First-principles data

Crystal	Space group	System	Functional	Remark	Result
bare Mo(110) surface	-	reaction Hf(OtBu)4 → C16H35HfO4* + H* (by C-H scission; Hf(OtBu)4 = tetrakis(tert-butoxo)hafnium), slab cell with a surface area of 1.54 nm²	r²SCAN+rVV10	-	Bader charge of the reacting Mo atom at the transition state 0.25 e; Bader charge of the reacting C atom at the transition state -0.23 e; Bader charge of the reacting H atom at the transition state -0.18 e
aqueous conversion of [La(C2H6O7P2)(H2O)6]⁺ (square antiprismatic, singlet, ligand bound by 2 phosphoryl O, protonated at alcohol O and phosphoryl O ×2) to [La(C2H6O7P2)(H2O)7]⁺ (capped square antiprismatic, singlet, ligand bound by 2 phosphoryl O, protonated at alcohol O and phosphoryl O ×2)	-	balanced by liquid water; ligand, in any protonation state: 1-hydroxyethane-1,1-diphosphonate	ωB97M-V/SMD//B3LYP-D4 with no outer waters	not checked against measurements	standard-state Gibbs free energy change (25 °C) 3.2 kJ/mol
gas-phase dissociation GaCl2(dmp) → GaCl(dmp) + Cl	-	dmp: 3-dimethylaminopropyl	B2GP-PLYP-D3(BJ)//ωB97X-D3(BJ)	not checked against measurements	BDE at 0 K 4.69 eV
the reaction Mo(NH3)(Cp)* → Mo(NH3)* + (Cp)* on Mo/N-terminated β-Mo2N(001)	-	-	rev-vdW-DF2	DFT didn't follow the whole path	breaking Mo-C bond distance at the TS 3.54 Å; absolute value of the transition-state imaginary frequency, frozen slab 10 cm-1; net QTAIM charge on the adsorbate in the transition state -0.55 e; E_ZPE(TS) − E_ZPE(IS) -0.10 eV
cyclo[C(CHC)CCCHCH]* → CCHCHC(C)CHC* on Ru(0001)	-	-	rev-vdW-DF2	-	d(C–C) at the saddle point for the bond being cleaved 1.97 Å; absolute value of the transition-state imaginary frequency, frozen slab 235 cm-1; net QTAIM charge on the adsorbate in the transition state -1.20 e; E_ZPE(TS) − E_ZPE(IS) -0.08 eV
alpha-quartz SiO2	P3221	Re on Si's site, charge -1, spin 2, about C2 symmetry, nucleus: Re with 4 O at 1.95 to 1.98 Å, part of the defect and with the most spin	PBEsol on HSE06 geometries	the ground state is unsure	Voronoi atomic spin population ρ 3.015 electrons
Si(100)-(2×1), with one H on each dimer atom	-	etch step H2O2(g) → H2O (near the surface, with no covalent bond to it) + O (on the site's own Si and its neighbour Ge), with the surface's Si-Ge (the named bond) parted (the first reaction of H2O2 near the Si-Ge dimer bond of (*Ge)2(*GeH)SiH; Ge in place of three of the site's Si neighbours), 1.18 nm² cell	transition-state theory on rev-vdW-DF2//r²SCAN+rVV10	r2SCAN+rVV10 missed its lab check on barriers; another bond may react more easily	common logarithm of the reaction frequency per free site in s⁻¹ at 25 °C, gas supplied at 1 Torr -3.0; common logarithm of the reaction frequency per free site in s⁻¹ at 250 °C, gas supplied at 1 Torr -0.7; common logarithm of the reaction frequency per free site in s⁻¹ at 600 °C, gas supplied at 1 Torr 0.8; log10 k (k in s⁻¹) at 25 °C, starting from the adsorbed state 3.9; log10 k (k in s⁻¹) at 250 °C, starting from the adsorbed state 7.2
amorphous indium gallium zinc oxide with an atomic ratio of In:Ga:Zn = 1:1:4	-	11 non-hydroxyl O atoms (those within 4 Å of the defect) at interstitial H (charge -1; as a hydroxyl; nearest metals Zn at 2.5 Å, Zn at 2.5 Å, Zn at 2.5 Å, Zn at 2.6 Å and Zn at 3.1 Å)	DFT-r2SCAN	not checked against measurements; a learned potential made the glass; metals trap two of the electrons, and in HSE06 such forms are almost never as stable as charge +1; without the cell's charged background, about 0.2 eV higher per unit of positive charge	average O 1s XPS binding-energy shift (initial-state approximation, referenced to the same atoms without the defect) -0.06 eV
pristine Ru(0001) compared to a-SiO₂ with a surface OH density of 4.1 per nm²	-	initial uptake of (1-ethyl-1,4-cyclohexadiene)(ethylbenzene)ruthenium after the inhibitor acetic acid (100 Pa; a layer with a one-molecule gap in each cell wherever it stays), precursor pressure of 10 Pa	transition-state theory on r²SCAN+rVV10 (no better than guessing on published processes)	this method missed its lab check on sticking probabilities; first steps on ideal surfaces, not a film's selectivity; one patch of a glass that a learned potential made; the limits are for a further step that takes 1 s or no time; the reference surface relaxed to a lower form; the slab has a lower form; this approach missed its lab check on selectivity; uptake on Ru(0001) is rough; uptake on SiO2 is rough	lower limit of log10 of the uptake-rate ratio Ru(0001)/SiO₂ at 150 °C -8.7; lower limit of log10 of the uptake-rate ratio Ru(0001)/SiO₂ at 250 °C -6.6; upper limit of the log10 uptake-rate ratio Ru(0001)/SiO₂ at 150 °C -4.1; upper limit of the log10 uptake-rate ratio Ru(0001)/SiO₂ at 250 °C -0.2
IrSi	#62	freestanding 0.42-nm-diameter nanowire oriented along the [001] direction, 6 atoms/cell, cell formula Ir₃Si₃, 300 K, I ∥ wire axis	RPBE on rescaled r²SCAN geometries	not checked against measurements; partly reconstructed from the ideal cut	ballistic conductance G with a rigid -0.2 eV shift of the Fermi level 0.570 G₀; ballistic conductance G with a rigid -0.1 eV shift of the Fermi level 0.409 G₀; ballistic conductance G with a rigid +0.1 eV shift of the Fermi level 0.407 G₀; ballistic conductance G with a rigid +0.2 eV shift of the Fermi level 0.641 G₀
a-InGaZnO₄ (cooling rate 3 K/ps)	-	O atom (neighbours Zn at 1.84 Å (which has 4 O), Ga at 1.88 Å (5 O), In at 2.14 Å (6 O); 2.32 Å from the defect) at an O vacancy (charge 0; the missing O was bonded to 1 In, 1 Ga and 2 Zn; nearest metals Ga at 1.6 Å, Zn at 1.9 Å, Zn at 2.5 Å, In at 2.5 Å and Ga at 3.5 Å)	LAK with a full core hole on r²SCAN geometries	such values missed their lab check; a learned potential made the glass	oxygen K-edge absorption threshold shift ΔE relative to the same atom in the absence of the defect -0.80 eV; change in oxygen K-edge X-ray absorption centroid energy from that of the same atom without the defect -0.40 eV
(Mg_Ga + Hf_Ga) pair at the 180° (101̄0) DW in wz-GaN	-	zigzag 180° wall of IDB* type, supercell charge 0, defect coordinates (0.333, 0.667, 0), (-0.667, -0.333, 0) in the cell of the non-polar parent, A = 99 Å² per defect	r²SCAN on r²SCAN+rVV10 geometries	not checked against measurements	defect–domain-wall binding energy (positive = attractive) 0.153 eV; absolute difference in defect energy between the two domains 0.000 eV